Calculations on the reaction N-H* + SiH2I2 → N-SiH2I* + HI on amorphous Si₃N₄ surface with 4.3 NH₂ nm⁻² and 4.3 NH nm⁻² (simulation cell cross-section 1.16 nm²) with ωB97M-V//r2SCAN+rVV10 with a CCSD(T) cluster correction (remark: r2SCAN+rVV10 missed its lab check on barriers; its edge-sharing tetrahedra may be unusually reactive; one patch of a glass that a learned potential made; the slab has a lower form) yield a ΔETS (vs. separated reactants) of -0.59 eV.

Calculations on the reaction [C4H9S]* + RuCp2 → C5H5* + [C4H9S]Ru(C5H5) (RuCp2 = bis(cyclopentadienyl)ruthenium) at a full inhibitor layer of butanethiol (bound by BuSH → C4H9S* + ½ H2; 5.7 per nm²) on Ru (0001), bare (simulation cell cross-section 1.57 nm²) with optB88-vdW//r2SCAN+rVV10 (remark: not checked against measurements; a higher saddle may lie on the way; an inhibitor lifts off the surface, over an unknown barrier; from a constrained structure, not a true saddle; includes a rearrangement of the surface; the top may be a constrained point on the way into the layer) yield a ΔETS (vs. separated reactants) of 3.70 eV and an activation barrier from the adsorbed state of 4.46 eV.

Calculations on the reaction MoO2Cl2 → MoO2Cl2* (in which the surface's O-Si bond parts) at a full inhibitor layer of butanethiol (bound by BuSH → C4H9S* + H*; 0.7 per nm²) on dried amorphous SiO₂ with 1.4 × 10¹⁴ free OH/cm² and strained, exposed surface Si (simulation cell cross-section 1.45 nm²) with r2SCAN+rVV10 (remark: not checked against measurements; an unconfirmed saddle; one patch of a glass that a learned potential made; the slab has a lower form) yield a ΔETS (vs. separated reactants) of -0.58 eV and an activation barrier from the adsorbed state of 0.16 eV.

With r2SCAN+rVV10, we obtain for the reaction [C2H3O2]* + Mo(PhEt)2 → [C2H3O2]Mo(PhEt)* + PhEt (Mo(PhEt)2 = bis(ethylbenzene)molybdenum) at a full inhibitor layer of acetic acid (bound by AcOH → C2H3O2* + ½ H2; 7.4 per nm²), less one molecule per cell, on W (110), bare (simulation cell cross-section 1.48 nm²) (remark: not checked against measurements; from a constrained structure, not a true saddle; the top may be a constrained point on the way into the layer; the true top may be higher) a ΔETS (vs. separated reactants) of 2.65 eV and an activation barrier from the adsorbed state of 3.28 eV.

Calculations on the reaction [C2H3O2]* + HfCp2Me2 → Me* + [C2H3O2]Hf(C5H5)2Me* (HfCp2Me2 = bis(cyclopentadienyl)dimethylhafnium) at a full inhibitor layer of acetic acid (bound by AcOH + OH* → C2H3O2* + H2O; 6.7 per nm²) on amorphous HfO₂ with 6.7×10¹⁴ OH/cm² (simulation cell cross-section 1.19 nm²) with r2SCAN+rVV10 (remark: not checked against measurements; from a constrained structure, not a true saddle; one patch of a glass that a learned potential made) yield a ΔETS (vs. separated reactants) of 1.07 eV and an activation barrier from the adsorbed state of 1.89 eV.

Calculations on the reaction O-H* + Ti(NMe2)4 → O-Ti(NMe2)3* + HNMe2 (Ti(NMe2)4 = tetrakis(dimethylamido)titanium) at a full inhibitor layer of bis(dimethylamino)dimethylsilane (bound by SiMe2(NMe2)2 + H* → SiC4H12N* + C2H7N; 2.0 per nm²), less one molecule per cell, on amorphous TiO2 with 4.1 OH per nm² (1.46 nm² cell) with HSE06-D3(BJ)//r2SCAN+rVV10 (remark: not checked against measurements; an unconfirmed saddle; one patch of a glass that a learned potential made) yield a ΔETS (vs. separated reactants) of -0.86 eV and an activation barrier from the adsorbed state of 0.76 eV.

Calculations on the reaction MoCl5 → MoCl4* + Cl* at a full inhibitor layer of iodoethane (bound by EtI + H* → C2H5* + HI; 4.5 per nm²), less one molecule per cell, on amorphous Al2O3 with 7.2 OH per nm² (1.11 nm² cell) with optB88-vdW//r2SCAN+rVV10 (remark: not checked against measurements; a higher saddle may lie on the way; an unconfirmed saddle; one patch of a glass that a learned potential made; the slab has a lower form) yield a ΔETS (vs. separated reactants) of -0.39 eV, an activation barrier from the adsorbed state of 0.48 eV and a shift of the transition-state energy by the inhibitor, inhibited less uninhibited surface, each at its best site of 1.19 eV.

With rev-vdW-DF2//r2SCAN+rVV10, we obtain for the reaction Ru(EtCp)2 → Ru(EtCp)* + EtCp* (Ru(EtCp)2 = bis(ethylcyclopentadienyl)ruthenium) at a full inhibitor layer of hexanethiol (bound by HexSH → C6H13S* + ½ H2; 6.1 per nm²) on Cu (111), bare (simulation cell cross-section 1.48 nm²) (remark: not checked against measurements; from a constrained structure, not a true saddle; the inhibitors move aside, over an unknown barrier) a ΔETS (vs. separated reactants) of 11.61 eV, an activation barrier from the adsorbed state of 11.98 eV and a shift of the transition-state energy by the inhibitor, inhibited less uninhibited surface, each at its best site of 11.50 eV.